DFT results

Within r2SCAN, gallium replacing silicon (Ga_{Si}) (site 3 of 4) in N4 Si2 Sn1 (space group Pm) (1/8 substitution) is found to have an a-axis lattice constant of 7.852 Å, a cell parameter along the b axis of 3.091 Å, a unit cell dimension c of 8.065 Å, an avg. dopant–NN distance (4 neighbors) of 1.877 Å and a ΔV_atom/V_atom of 1.783 %.

Within HSE06+D3, Cl substituting for F (site 1 of 3) in MgAu2F8 (space group C2/m) (1 in 24) is found to have an a-axis lattice constant of 9.088 Å, a cell parameter along the b axis of 6.480 Å, a unit cell dimension c of 5.604 Å, an avg. dopant–NN distance (2 neighbors) of 2.347 Å and a ΔV_atom/V_atom of 4.305 %.

Within r2SCAN, titanium replacing hafnium (Ti_{Hf}) in Al2 Hf1 Pt4 Sc1 (space group P-6m2) (1/4 substitution) is found to have an a-axis lattice constant of 4.232 Å, a unit cell dimension c of 8.677 Å, an avg. dopant–NN distance (8 neighbors) of 2.813 Å and a ΔV_atom/V_atom of -0.688 %.

Within HSE06, Al5 As1 P4 (space group Cm) is found to have an a-axis lattice constant of 12.93 Å, a cell parameter along the b axis of 3.901 Å and a unit cell dimension c of 9.553 Å.

Within HSE06, As substituting for N in Ba3Si6N2O12 (space group P-3) (1 in 4) is found to have an a-axis lattice constant of 7.691 Å, a unit cell dimension c of 6.554 Å, an avg. dopant–NN distance (3 neighbors) of 2.191 Å and a ΔV_atom/V_atom of 4.965 %.

Iridium replacing nickel (Ir_{Ni}) in ilmenite NiTiO3 (space group R-3) (1/8 substitution) was studied in r2SCAN, where its a-axis lattice constant equals 5.048 Å, its unit cell dimension c equals 13.76 Å, its avg. dopant–NN distance (6 neighbors) equals 2.062 Å and its ΔV_atom/V_atom equals 0.984 %.

Ir7 Ru9 (space group P3m1) was studied in r2SCAN, where its a-axis lattice constant equals 2.717 Å and its unit cell dimension c equals 34.57 Å.

Within r2SCAN, gold replacing platinum (Au_{Pt}) (site 1 of 2) in D022 VPt3 (1/24 substitution) is found to have an a-axis lattice constant of 3.869 Å, a unit cell dimension c of 7.905 Å, an avg. dopant–NN distance (12 neighbors) of 2.783 Å and a ΔV_atom/V_atom of 0.485 %.

Gold replacing nickel (Au_{Ni}) (site 1 of 2) in Ag1 Bi1 In4 Ni6 (space group Imm2) (1/18 substitution) was studied in r2SCAN, where its a-axis lattice constant equals 5.279 Å, its cell parameter along the b axis equals 8.842 Å, its unit cell dimension c equals 8.970 Å, its avg. dopant–NN distance (10 neighbors) equals 2.734 Å and its ΔV_atom/V_atom equals 1.858 %.

Substitutional yttrium (Y_{Ir}) in fcc Ir (space group Fm-3m) (1/27 substitution) was studied in PBEsol, where its a-axis lattice constant equals 3.855 Å, its avg. dopant–NN distance (12 neighbors) equals 2.752 Å and its ΔV_atom/V_atom equals 1.938 %.

Within r2SCAN, In1 Ir2 Zr1 (space group I4/mmm) is found to have an a-axis lattice constant of 4.329 Å and a unit cell dimension c of 7.293 Å.

As substituting for N in P4N3Cl11 (space group R3) (1 in 6) was studied in HSE06, where its a-axis lattice constant equals 10.89 Å, its avg. dopant–NN distance (2 neighbors) equals 2.228 Å and its ΔV_atom/V_atom equals 9.190 %.

Within r2SCAN, Ga1 Ge2 Ni2 (space group Pmmn) is found to have an a-axis lattice constant of 4.025 Å, a cell parameter along the b axis of 4.118 Å, a unit cell dimension c of 8.403 Å, a mass density of 7.924 g/cm^3, an average distance from each atom to its closest neighbor of 2.449 Å and a minimum nearest-neighbour distance of 2.443 Å.

Within r2SCAN+D3(BJ), S2 Sb6 Se2 Te5 (space group C2/m) is found to have an a-axis lattice constant of 21.42 Å, a cell parameter along the b axis of 4.140 Å, a unit cell dimension c of 10.49 Å, a mass density of 5.858 g/cm^3, an average distance from each atom to its closest neighbor of 2.849 Å and a ∠(a, c) of the conventional cell of 104.2 °.

Within PBEsol, a (100) film of Sc5SiSe4 (about 9 Å thick ({310} on the underlying cubic axes)) is found to have an a-axis lattice constant of 5.389 Å, a cell parameter along the b axis of 8.552 Å, an average distance from each atom to its closest neighbor of 2.591 Å and a vertical height h between the lowest and highest atoms of 7.950 Å.

Al5 Ni1 Rh2 Ru2 (space group P4mm) was studied in r2SCAN, where its a-axis lattice constant equals 2.978 Å, its unit cell dimension c equals 14.60 Å, its mass density equals 7.713 g/cm^3, its average distance from each atom to its closest neighbor equals 2.543 Å and its minimum nearest-neighbour distance equals 2.510 Å.

Within r2SCAN, Si3C2Ge (space group P1) is found to have an a-axis lattice constant of 3.277 Å, a cell parameter along the b axis of 5.895 Å and a unit cell dimension c of 8.845 Å.

Within PBEsol, manganese replacing germanium (Mn_{Ge}) in C11b MoGe2 (10% Mn-doped) is found to have an a-axis lattice constant of 3.282 Å, a unit cell dimension c of 8.235 Å, an avg. dopant–NN distance (10 neighbors) of 2.684 Å and a ΔV_atom/V_atom of -0.354 %.

Within rVV10, antimony replacing manganese (Sb_{Mn}) in Mn1 Se1 (space group P4/nmm) (1/16 substitution) is found to have an a-axis lattice constant of 4.049 Å, a unit cell dimension c of 5.565 Å, an avg. dopant–NN distance (4 neighbors) of 2.838 Å and a ΔV_atom/V_atom of 1.747 %.

Bromine replacing sulfur (Br_{S}) in Pb2 S1 Se1 (space group P4/mmm) (25% Br-doped, under +0.75% (001) epitaxial strain) was studied in PBEsol, where its a-axis lattice constant equals 4.281 Å, its unit cell dimension c equals 6.066 Å, its avg. dopant–NN distance (6 neighbors) equals 3.151 Å and its ΔV_atom/V_atom equals 1.178 %.

Ruthenium replacing platinum (Ru_{Pt}) in L12 Fe3Pt (1/8 substitution) was studied in r2SCAN, where its a-axis lattice constant equals 3.745 Å, its avg. dopant–NN distance (12 neighbors) equals 2.645 Å and its ΔV_atom/V_atom equals 0.086 %.

Within r2SCAN, arsenic replacing tellurium (As_{Te}) (site 2 of 2) in Se1 Te1 Zn2 (space group Pmm2) (8.33% As-doped) is found to have an a-axis lattice constant of 4.129 Å, a cell parameter along the b axis of 12.50 Å, a unit cell dimension c of 5.868 Å, an avg. dopant–NN distance (4 neighbors) of 2.398 Å and a ΔV_atom/V_atom of -1.214 %.

Within r2SCAN, indium replacing gold (In_{Au}) (site 1 of 2) in Au1 Cu1 Sn2 (space group P-1) (1/6 substitution) is found to have an a-axis lattice constant of 4.314 Å, a cell parameter along the b axis of 5.273 Å, a unit cell dimension c of 11.40 Å, an avg. dopant–NN distance (8 neighbors) of 2.898 Å and a ΔV_atom/V_atom of 2.202 %.

Within r2SCAN, selenium replacing chlorine (Se_{Cl}) (site 1 of 2) in Cl6 Mn1 Na2 Pb1 (space group R3) (1/24 substitution) is found to have an a-axis lattice constant of 6.932 Å, a unit cell dimension c of 18.68 Å, an avg. dopant–NN distance (4 neighbors) of 2.795 Å and a ΔV_atom/V_atom of 0.202 %.